formula & symmetry & functional & result \\
\hline
Ba2Sr6Pt & Fm-3m & r2SCAN & mean Bader atomic volume of barium 53.6 Å³; mean Bader atomic volume of strontium 50.8 Å³; mean Bader atomic volume of platinum 60.9 Å³ \\
RhPdSb & P4/nmm, #129 & r2SCAN & mean Bader atomic volume of rhodium 15.9 Å³; mean Bader atomic volume of palladium 18.6 Å³; mean Bader atomic volume of antimony 18.2 Å³ \\
TiNiIn5 & P4/mmm & r2SCAN & mean Bader atomic volume of titanium 13.7 Å³; mean Bader atomic volume of nickel 15.4 Å³; mean Bader atomic volume of indium 22.9 Å³ \\
Rb2SrPaS4 & P2/m & r²SCAN+rVV10 & mean Bader atomic volume of rubidium 28.4 Å³; mean Bader atomic volume of strontium 18.8 Å³; mean Bader atomic volume of protactinium 20.9 Å³; mean Bader atomic volume of sulfur 34.9 Å³ \\
NbVAl2 & P4/mmm & r2SCAN & mean Bader atomic volume of niobium 19.1 Å³; mean Bader atomic volume of vanadium 13.0 Å³; mean Bader atomic volume of aluminum 15.1 Å³ \\
Sc2Ni2Zn & C2/c, #15 & r2SCAN & mean Bader atomic volume of scandium 11.6 Å³; mean Bader atomic volume of nickel 18.6 Å³; mean Bader atomic volume of zinc 18.1 Å³ \\
K3Y3USe8 & R-3m, #166 & r²SCAN+rVV10 & mean Bader atomic volume of potassium 21.8 Å³; mean Bader atomic volume of yttrium 15.3 Å³; mean Bader atomic volume of uranium 20.8 Å³; mean Bader atomic volume of selenium 39.6 Å³ \\
Ba2PdGa3Sn4 & P-4m2, #115 & r2SCAN & mean Bader atomic volume of barium 27.9 Å³; mean Bader atomic volume of palladium 24.9 Å³; mean Bader atomic volume of gallium 22.5 Å³; mean Bader atomic volume of tin 28.9 Å³ \\